Computed values

formula	system	method	remark	emission width at 0 K (hole capture at charge -2) [eV]
alpha-quartz SiO₂	Va(O)–Mg(Si), total spin moment of 1 μB in the -1 charge state and 0 μB in the -2 charge state, with a metastable structure in the -2 charge state	HSE06 hybrid DFT	such values missed their lab check	0.68